Simulation summary

intermetallic TiV$_{2}$Ir [F$\bar{4}$3m], neutral Ti antisite on the vanadium site (next to 4 Ti and 4 V), relative to the pure elements, supercell of 32 atoms by MACE-MPA-0 (machine-learned potential) -> formation enthalpy 0.08 eV
Hg2Zn3Te5 [Cm], neutral Hg-on-Te antisite (site 3 of 5), 30-atom cell, from the pure elements by HSE06 (remark: doubtful: it includes the strain energy of another functional's geometry) -> formation enthalpy 3.45 eV
scandium indium aluminum nitride (ScInAl$_{2}$N$_{4}$) [P3m1], neutral interstitial Li atom, relative to the pure elements, supercell of 32 atoms by SevenNet-0 (machine-learned potential) -> formation enthalpy -0.08 eV
BiSO [I4/mmm], neutral O vacancy, 30-atom cell, from the pure elements by r2SCAN+D3(BJ) -> formation enthalpy 3.70 eV
intermetallic Zr$_{2}$V$_{3}$W [R$\bar{3}$m], neutral vanadium antisite on the W site, relative to the pure elements, supercell of 24 atoms by r2SCAN -> formation enthalpy 0.55 eV
intermetallic CaAu$_{7}$ [Fm$\bar{3}$m], neutral Au interstitial, 32-atom host supercell, Ca-rich regime by PBEsol (remark: doubtful) -> formation enthalpy 2.19 eV
half-Heusler TiFeTe, neutral Te antisite on the Fe site, relative to the pure elements, supercell of 48 atoms by PBEsol -> formation enthalpy 7.14 eV
intermetallic YZnIn$_{6}$ [P4/mmm], neutral Y vacancy defect, relative to the pure elements, supercell of 32 atoms by LDA (remark: doubtful: it includes the strain energy of another functional's geometry) -> formation enthalpy 2.42 eV
indium niobium oxide (InNbO$_{3}$), neutral In vacancy defect in a sheet, relative to the pure elements, supercell of 30 atoms by PBEsol -> formation enthalpy 1.25 eV
hafnium niobium titanium oxide (HfNbTi$_{2}$O$_{8}$) [Pmm2], neutral O vacancy defect (site 5 of 8), relative to the pure elements, supercell of 24 atoms by PBEsol -> formation enthalpy 5.59 eV
lithium scandium thallium fluoride (LiScTl$_{2}$F$_{6}$) [Fm$\bar{3}$m], neutral Tl vacancy defect, relative to the pure elements, supercell of 40 atoms by r2SCAN -> formation enthalpy 3.43 eV
Cu2CdGeS2Te2 [Fmm2], neutral Cd-on-Cu antisite, 32-atom cell, from the pure elements by PET-OMAD-S (machine-learned potential) -> formation enthalpy 0.00 eV
lanthanum manganese gallium sulfide (La$_{3}$MnGaS$_{7}$) [P6$_{3}$], neutral interstitial O atom, relative to the pure elements, supercell of 24 atoms by r2SCAN+rVV10 (remark: not the ground state) -> formation enthalpy -0.71 eV
Ti2Ta4Nb [P-1], neutral Ta-on-Nb antisite, 35-atom cell, from the pure elements by PBEsol -> formation enthalpy 0.06 eV
YIrZn4 [F-43m], neutral Zn vacancy, 24-atom cell, from the pure elements by MACE-MPA-0 (machine-learned potential) -> formation enthalpy 0.66 eV
TaW3S8 [Imm2], neutral W vacancy (site 1 of 2), 24-atom cell, from the pure elements by BEEF-vdW (remark: doubtful: it includes the strain energy of another functional's geometry) -> formation enthalpy 5.64 eV